Relaxed structures from a DFT study of the etch step (*O)ZrF3 + HCl(g) → *OH + ZrClF3(g) (HCl breaking the last Zr-O back bond; once the site has reacted with 2 HF; Zr in place of the reacting Si atom; the site also has a dative bond to *OH) on α-cristobalite SiO2(101) with 4.9 single silanols per nm²

They can include metastable forms, forms that only their symmetry keeps from distorting, and reference structures, such as a clean host or a free molecule. Many lattices were held, and may come from another functional. Learned potentials proposed many of the starting structures, and made any amorphous part.

A slab (18 H, 63 O and 31 Si atoms), relaxed in r2SCAN+rVV10 with the first 40 atoms held:
112
Lattice="12.8567 0 0 -2.0524 12.6918 0 0 0 25" pbc="T T F"
H 7.08 2.814 6
H 3.353 5.987 6
H -0.375 9.16 6
H 8.755 12.333 6
H 1.73 0.184 6.474
H 10.859 3.357 6.474
H 7.132 6.53 6.474
H 3.405 9.703 6.474
O 5.86 1.102 7.332
O 2.133 4.275 7.332
O 11.262 7.448 7.332
O 7.535 10.621 7.332
Si 6.589 2.542 7.355
Si 2.862 5.715 7.355
Si -0.866 8.888 7.355
Si 8.264 12.061 7.355
Si 2.254 0.294 7.843
O 9.266 0.518 7.774
Si 11.383 3.467 7.843
O 5.539 3.691 7.774
Si 7.656 6.64 7.843
O 1.812 6.864 7.774
Si 3.929 9.813 7.843
O 10.942 10.037 7.774
O 0 2.816 7.898
O 9.129 5.989 7.898
O 5.402 9.162 7.898
O 1.675 12.335 7.898
Si 5.232 0.017 8.345
O 2.383 1.84 8.29
Si 1.505 3.19 8.345
O 11.512 5.013 8.29
Si 10.634 6.363 8.345
O 7.785 8.186 8.29
Si 6.907 9.536 8.345
O 4.058 11.358 8.29
O 7.806 2.577 8.414
O 4.078 5.75 8.414
O 0.351 8.923 8.414
O 9.48 12.096 8.414
Si 9.109 1.722 8.842
Si 10.778 11.238 8.845
O 10.408 2.678 8.867
Si 5.378 4.892 8.852
O 6.682 5.845 8.866
Si 1.649 8.067 8.852
O 2.956 9.017 8.868
O -0.772 12.19 8.867
O 5.284 0.625 9.846
O 1.537 3.846 9.817
O 10.648 7.004 9.826
O 6.92 10.155 9.836
O 8.951 1.129 10.342
O 5.181 4.302 10.343
O 10.549 10.654 10.329
O 1.421 7.511 10.35
O 0.097 2.165 11.219
O 5.579 8.382 11.244
Si 4.575 0.438 11.284
Si 0.868 3.592 11.256
O 9.152 5.411 11.274
Si 9.99 6.798 11.283
Si 6.27 9.852 11.287
O 1.8 11.68 11.331
O 3.447 1.601 11.469
O -0.166 4.783 11.589
O 9.01 8.028 11.628
O 5.106 10.901 11.688
Si 9.492 1.417 11.832
Si 11.095 10.857 11.835
Si 5.668 4.44 11.882
Si 1.939 7.671 11.875
O 3.414 7.036 12.013
O -0.305 10.179 11.983
H 5.411 11.754 12.026
O 7.153 3.825 12.072
O 10.923 0.758 12.166
O 9.608 2.988 12.154
O -1.591 12.425 12.193
O 5.764 5.983 12.34
O 2.056 9.221 12.336
Si 12.493 1.108 12.361
O 2.02 3.613 12.394
Si 8.673 4.301 12.354
O 11.167 6.775 12.392
Si 4.957 7.376 12.353
O 7.448 9.957 12.396
Si 1.21 10.6 12.368
O 5.576 0.613 12.54
H 6.506 0.874 12.478
Si 3.312 2.675 12.68
Si -0.381 5.898 12.747
O 8.347 0.672 12.756
O 4.626 3.611 12.8
O 0.909 6.873 12.836
Si 8.793 9.144 12.79
O 10.059 10.151 12.848
H 8.566 0.52 13.68
O -0.105 1.754 13.833
O 5.174 7.991 13.847
O 1.282 11.317 13.836
O 8.794 4.861 13.867
H 4.8 8.862 14.012
H 0.822 1.745 14.124
O 2.948 1.909 14.076
H 3.405 1.073 14.235
H 9.674 5.098 14.187
O -0.719 5.181 14.167
H -0.351 4.304 14.322
O 8.664 8.495 14.265
H 7.874 7.975 14.445
H 0.888 10.842 14.573

A slab (18 H, 63 O and 31 Si atoms), relaxed in r2SCAN+rVV10 with the first 40 atoms held:
112
Lattice="12.8567 0 0 -2.0524 12.6918 0 0 0 25" pbc="T T F"
H 7.08 2.814 6
H 3.353 5.987 6
H -0.375 9.16 6
H 8.755 12.333 6
H 1.73 0.184 6.474
H 10.859 3.357 6.474
H 7.132 6.53 6.474
H 3.405 9.703 6.474
O 5.86 1.102 7.332
O 2.133 4.275 7.332
O 11.262 7.448 7.332
O 7.535 10.621 7.332
Si 6.589 2.542 7.355
Si 2.862 5.715 7.355
Si -0.866 8.888 7.355
Si 8.264 12.061 7.355
Si 2.254 0.295 7.843
O 9.267 0.518 7.774
Si 11.383 3.467 7.843
O 5.539 3.691 7.774
Si 7.656 6.64 7.843
O 1.812 6.864 7.774
Si 3.929 9.813 7.843
O 10.941 10.037 7.774
O 0 2.816 7.898
O 9.129 5.989 7.898
O 5.402 9.162 7.898
O 1.675 12.335 7.898
Si 5.232 0.017 8.345
O 2.383 1.84 8.29
Si 1.505 3.19 8.345
O 11.512 5.013 8.29
Si 10.634 6.363 8.345
O 7.785 8.186 8.29
Si 6.907 9.536 8.345
O 4.058 11.358 8.29
O 7.806 2.577 8.414
O 4.078 5.75 8.414
O 0.351 8.923 8.414
O 9.481 12.096 8.414
Si 9.111 1.722 8.85
Si 10.778 11.238 8.845
O 10.408 2.68 8.863
Si 5.378 4.893 8.852
O 6.679 5.85 8.865
Si 1.646 8.066 8.851
O 2.953 9.023 8.869
O -0.769 12.186 8.865
O 1.532 3.845 9.816
O 10.637 7.004 9.826
O 6.925 10.143 9.839
O 5.306 0.579 9.868
O 8.945 1.13 10.339
O 5.179 4.302 10.339
O 1.417 7.511 10.348
O 10.545 10.654 10.327
H 4.804 11.488 10.947
O 0.063 2.175 11.203
Si 0.837 3.597 11.247
Si 4.56 0.485 11.308
O 9.142 5.393 11.261
Si 9.968 6.786 11.278
O 5.498 8.467 11.298
Si 6.304 9.872 11.303
O 3.444 1.658 11.442
O 1.804 11.715 11.376
O -0.187 4.802 11.564
O 8.983 8.018 11.621
O 5.302 11.108 11.682
Si 11.075 10.874 11.838
Si 9.424 1.402 11.87
Si 5.651 4.475 11.879
Si 1.91 7.681 11.88
O 3.382 7.045 12.038
O -0.318 10.209 11.99
O 10.883 0.755 12.131
O 7.125 3.858 12.097
O 9.557 2.975 12.19
O -1.626 12.442 12.192
Si 12.438 1.121 12.346
O 5.756 6.032 12.293
O 2.041 9.238 12.316
O 1.978 3.623 12.395
Si 8.655 4.305 12.368
O 11.141 6.778 12.392
Si 4.918 7.401 12.382
O 7.435 9.925 12.443
Si 1.193 10.618 12.391
O 5.552 0.673 12.559
H 6.495 0.919 12.568
H 6.04 12.488 12.616
Si 3.292 2.718 12.674
Si -0.407 5.899 12.74
O 8.3 0.729 12.83
O 4.586 3.678 12.796
O 0.872 6.892 12.835
Si 8.799 9.118 12.806
O 10.045 10.146 12.841
O -0.155 1.785 13.81
O 8.788 4.925 13.858
O 5.14 7.957 13.893
O 1.279 11.293 13.873
H 0.765 1.75 14.114
O 2.949 1.936 14.063
O -0.735 5.161 14.15
H 4.731 8.791 14.141
H 9.68 5.081 14.196
H 3.488 1.164 14.273
H -0.409 4.261 14.273
O 8.716 8.454 14.273
H 8.002 7.832 14.444
H 0.869 10.817 14.6
